Calculated properties

formula  space group  system  theory  result
BaNbS3  P63/mmc  (10-11)-oriented surface, a half-occupied layer of S termination above Nb and, on the other side, a half-occupied layer of S termination above BaS  DFT (r2SCAN)  surface energy γ̄ (mean of top and bottom surfaces) 0.49 J/m²; average isotropic surface stress (positive = tensile) 0.6 N/m
PbBi4Te7  P-3m1  (0001)-oriented surface, Te termination above Bi, Te and Bi and, on the other side, Te termination above Bi, Te and Pb  r2SCAN+rVV10  surface energy γ̄ (mean of top and bottom surfaces) 0.16 J/m²; work of cleavage 19.5 meV/Å^2; average isotropic surface stress (positive = tensile) 0.2 N/m
SrPt2S4  P21/m  (1 0 0)-oriented surface, Sr termination above 2 S and, on the other side, S termination above S and 2 Pt  DFT (r2SCAN)  surface energy γ̄ (mean of top and bottom surfaces) 0.83 J/m²; position of filled surface states above the valence band edge 0.38 eV; unoccupied surface-state position below the conduction band edge 0.42 eV; average isotropic surface stress (positive = tensile) 0.3 N/m
Ag2ScGaSe4  I-4  (110) surface, ending in Se over AgSc and, on the other side, ending in AgGaSe2 over Se  r2SCAN+rVV10  surface energy γ̄ (mean of top and bottom surfaces) 0.49 J/m²; position of filled surface states above the valence band edge 0.35 eV; average isotropic surface stress (positive = tensile) 0.4 N/m
B2 TaW  -  (1 0 0)-oriented surface, Ta termination above W and, on the other side, W termination above Ta  DFT (r2SCAN)  surface energy γ̄ (mean of top and bottom surfaces) 3.81 J/m²; average isotropic surface stress (positive = tensile) 0.9 N/m
Ga3AlN4  Cm  (0 0 1)-oriented surface, Ga termination above N and, on the other side, Ga termination above N, N and Al  DFT (r2SCAN)  surface energy γ̄ (mean of top and bottom surfaces) 2.93 J/m²; average isotropic surface stress (positive = tensile) -0.2 N/m
Y3ZrZn4  P4/mmm  (1 0 0)-oriented surface, Y3Zr termination above 4 Zn and, on the other side, 4 Zn termination above Y3Zr  DFT (r2SCAN)  surface energy γ̄ (mean of top and bottom surfaces) 1.48 J/m²; average isotropic surface stress (positive = tensile) 1.0 N/m
U3Ni4Si4  Immm  (0 1 1)-oriented surface, U termination above Ni and Si and, on the other side, Ni termination above Si  DFT (r2SCAN)  surface energy γ̄ (mean of top and bottom surfaces) 1.88 J/m²; average isotropic surface stress (positive = tensile) 0.9 N/m
ZrIn3  I4/mmm  (001) surface, ending in In over Zr and, on the other side, ending in 2 In over In  DFT (r2SCAN)  surface energy γ̄ (mean of top and bottom surfaces) 0.91 J/m²; average isotropic surface stress (positive = tensile) 0.6 N/m
MgNiIr  Imma  (0 1 1)-oriented surface, a half-occupied layer of Mg termination above Ir and, on the other side, a half-occupied layer of Mg termination above Ni2Ir  DFT (r2SCAN)  surface energy γ̄ (mean of top and bottom surfaces) 2.03 J/m²; average isotropic surface stress (positive = tensile) 2.0 N/m
Cu3GaV4O14  P1  (0 1 0)-oriented surface, O termination above VO (out of V2O), O, O, Ga and O and, on the other side, O termination above O, V (out of V2O), O, O, Cu and O  r2SCAN+U  surface energy γ̄ (mean of top and bottom surfaces) 0.70 J/m²; average isotropic surface stress (positive = tensile) 0.4 N/m
Zr3Zn3C  Fd-3m  (1 1 1)-oriented surface, 3 Zr termination above ZnC3 and, on the other side, 3 Zn termination above 3 Zr  DFT (r2SCAN)  surface energy γ̄ (mean of top and bottom surfaces) 1.84 J/m²; average isotropic surface stress (positive = tensile) 2.2 N/m
tetragonal cupric chromite  I41/amd  (0 0 1)-oriented surface, a half-occupied layer of Cu termination above Cr2O4  DFT (r2SCAN)  surface energy γ̄ (mean of top and bottom surfaces) 1.25 J/m²; average isotropic surface stress (positive = tensile) 1.6 N/m
Y5Ge6  Cmmm  (0 1 0)-oriented surface, Y termination above Ge  DFT (r2SCAN)  surface energy γ̄ (mean of top and bottom surfaces) 0.84 J/m²; average isotropic surface stress (positive = tensile) 1.5 N/m
Cd2Ge2As3P  C2  (11-1) surface, ending in CdAs over Ge and, on the other side, ending in As over CdGe  r2SCAN+rVV10  surface energy γ̄ (mean of top and bottom surfaces) 0.75 J/m²; average isotropic surface stress (positive = tensile) 0.9 N/m
MgHgS2  R3m  (01-18) surface, ending in MgHgS2 over MgHgS2  DFT (r2SCAN)  surface energy γ̄ (mean of top and bottom surfaces) 0.43 J/m²; average isotropic surface stress (positive = tensile) 0.1 N/m